Simulation summary

| formula | space group | case | theory | remark | change of the net moment by a vacancy [μB] |
|---|---|---|---|---|---|
| RbAgIn | P21/m | neutral In vacancy | DFT-r2SCAN | - | 0.00 |
| SrMn(SeO3)2 | P21/c | neutral Mn vacancy | r2SCAN+U | - | 3 |
| MgCd2S3 | Cmc21, no. 36 | neutral vacant Cd site | DFT-r2SCAN | - | 0.00 |
| ordered Hg0.2Cd0.8Te | I-4m2, no. 119 | neutral vacant Te site | r2SCAN+rVV10 | - | 0.00 |
| delafossite silver ferrite | R-3m, no. 166 | neutral vacant O site | r2SCAN+U | - | 0.00 |
| AgZnGaSe3 | C2221, no. 20 | neutral vacant Zn site | DFT-r2SCAN | - | 0.00 |
| KNbS2 | P63/mmc, no. 194 | neutral vacant S site | r2SCANh | - | 0.00 |
| beta-InSe | P63/mmc | neutral In vacancy | DFT-r2SCAN | - | 0.00 |
| NiGaCrO4 | P4122, no. 91 | neutral vacant O site | DFT-r2SCAN | - | 0.00 |
| cubic Sc2O3 | Ia-3 | neutral O vacancy | DFT-r2SCAN | - | 0.00 |
| La5Ir2O12 | C2/m | neutral O vacancy | DFT-r2SCAN | - | 0.00 |
| LaCu2O4 | C2/c | neutral O vacancy | DFT-r2SCAN | - | 0.00 |
| manganese pyroantimonate | Fd-3m, no. 227 | neutral vacant O site | DFT-r2SCAN | - | 0.02 |
| RbTbSe4 | P4/nbm, no. 125 | neutral vacant Tb site | DFT-r2SCAN | 4f moments left out | 0.00 |
| AgSbSe | Pnma, no. 62 | neutral vacant Ag site | DFT-r2SCAN | - | 0.00 |
| BaSrCeBiO6 | P-1, no. 2 | neutral vacant Bi site | DFT-r2SCAN | - | 1 |